{"compound": "gamma-MoC", "space_group": "P-6m2", "measured": "MoC (phase not stated): Debye temperature 620 K", "method": "DFT (r2SCAN)", "elastic-constant Debye temperature TD [K]": 816.3}